LiHfIrSn in F-43m, no. 216 by DD-PBE0 → calculated band gap 2.10 eV